{"compound": "rhombohedral potassium neptunium tin sulfide (K3Np3SnS8)", "space_group": "R-3m", "method": "r2SCAN+rVV10", "distance between the nearest tin and sulfur atoms [Å]": 2.68, "distance between the nearest neptunium and sulfur atoms [Å]": 2.79, "distance between the nearest potassium and sulfur atoms [Å]": 3.18}
{"compound": "Ca2Ni4GeSi", "space_group": "P-3m1", "method": "r2SCAN meta-GGA", "real part of the relative permittivity at 633 nm": -2.4, "imaginary part of the dielectric function at 633 nm": 9.9}
{"compound": "triclinic RbPBr3", "space_group": "P-1", "method": "r2SCAN+rVV10", "distance between the nearest phosphorus and bromine atoms [Å]": 2.24, "distance between the nearest rubidium and bromine atoms [Å]": 3.34}
{"compound": "monoclinic intermetallic MnAu6Zn2", "space_group": "C2/m", "method": "r2SCAN meta-GGA", "volume per atom [A^3/atom]": 16.8}
{"compound": "Pb3EuI8", "space_group": "R-3m", "method": "r2SCAN+rVV10", "size of the spin moment per europium atom with spin-orbit interaction included [μ_B]": 6.88, "total spin magnetic moment with spin-orbit coupling [μB per formula unit]": 6.94}
{"compound": "monoclinic ThTe2I2", "space_group": "C2/m", "method": "r2SCAN+SOC", "bandgap (r2SCAN, SOC included) [eV]": 0.92}
{"compound": "orthorhombic zinc manganese scandium sulfide (ZnMnScS4)", "space_group": "Imma", "method": "r2SCAN meta-GGA", "local magnetic moment on Mn [μ_B]": 3.77}
{"compound": "rhombohedral intermetallic Y4Mg3In", "space_group": "R-3m", "method": "r2SCAN meta-GGA", "remark": "metallic, and in good metals electrons carry most of the heat", "electron thermal conductivity k_e at room temperature (WF law) [W/mK]": 15, "K/μ": 1.61, "speed of longitudinal sound waves [km s⁻¹]": 4.66, "transverse elastic wave velocity v_t [km s⁻¹]": 2.72, "Debye-averaged speed of sound [km s⁻¹]": 3.01, "Debye temperature θ_D [K]": 298, "κ_min [W/mK]": 0.62}
{"compound": "tetragonal intermetallic Ti5VRu4", "space_group": "P4/mmm", "method": "r2SCAN meta-GGA", "electronic density of states at the Fermi level N(E_F) [per eV per atom]": 0.48}
{"compound": "Ir3Ge2P2", "space_group": "P21/c", "method": "r2SCAN meta-GGA", "bulk resistivity times mean free path along the axis where the product is largest [×10⁻¹⁶ Ω m²]": 38.2}
{"compound": "LaScZn4", "space_group": "P6/mmm", "method": "r2SCAN meta-GGA", "real part of the relative permittivity at 633 nm": -4.0, "imaginary part of the dielectric function at 633 nm": 13}
{"compound": "NdCoSb3", "space_group": "Pbcm", "method": "r2SCAN meta-GGA", "mean atoms-in-molecules (AIM) basin volume for Nd [Å3]": 20.8, "mean atoms-in-molecules (AIM) basin volume for Co [Å3]": 13.5, "mean atoms-in-molecules (AIM) basin volume for Sb [Å3]": 28.2}
{"compound": "orthorhombic zinc nickel oxide (ZnNi4O5)", "space_group": "Immm", "method": "r2SCAN+U", "EFG V_zz (Zn) [×10²¹ V/m²]": -0.93, "asymmetry parameter of the electric field gradient at Zn": 0.46, "Zn NQCC (absolute value) [MHz]": 2.74, "maximum zinc nuclear quadrupole resonance (NQR) frequency [MHz]": 0.791}
{"compound": "CuIn2F8", "space_group": "C2/m", "method": "r2SCAN meta-GGA", "bulk modulus K [GPa]": 75}
{"compound": "Y2Rh4Pt2B", "space_group": "I4/mmm", "method": "r2SCAN meta-GGA", "volume per atom [A^3/atom]": 15.4}
{"compound": "monoclinic intermetallic Sc8Ag2Sn", "space_group": "C2/m", "method": "r2SCAN meta-GGA", "number of electrons per f.u. not assigned to any atom": 0.30}